Simulation summary

When an m-HfO₂ (001) slab in vacuum (P21/c, 6 cation layers) (biaxially strained by +3%, no adsorbates) is calculated with r2SCAN+rVV10 (remark: the same calculation in HSE06 missed its lab check; the k-mesh can miss a band edge), the ionisation energy (from the bulk band edge, mean of both faces) is 7.55 eV.
We ran r2SCAN+rVV10 on Zr-doped SrTiO₃ perovskite (1 Zr replacing Ti per 4 f.u.) (coherently strained (001) film, biaxial ε∥ = -2%, P4 symmetry) (remark: not checked against measurements; for one orientation of the dopants) and found that its share of O in the valence band edge is 0.97 and its share of Ti in the conduction band edge is 0.96.
We ran r2SCAN-D4//ωB97X-D3(BJ) on the gas-phase dissociative ionization e⁻ + SiCl2(NMe2)2 → SiCl(NMe2)2 + Cl⁺ + 2 e⁻ (remark: not checked against measurements) and found that its thermochemical threshold energy at 0 K is 17.80 eV.
When a C atom (in C4H12N2Zr; bonded to 3 H and N; one of 4 alike) of the adsorbed product of the step O-H* + O-Zr(NMe2)3* → (O)2Zr(NMe2)2* + HNMe2 (earlier: Zr(NMe2)4 binds at O-H and loses NMe2 as HNMe2) on SiO₂ (amorphous, 4.1 surface OH per nm²) (at a coverage of 0.69/nm²) is calculated with r2SCAN+rVV10 (remark: one small patch, and a learned potential made the glass; the surface is metastable, as it has a lower form; the product may have lower forms), the shortest bond length C-H is 1.09 Å, the longest bond length C-H is 1.10 Å, the bond length C-N is 1.44 Å and the height above the adsorbate-free surface's top heavy atom is 3.2 Å.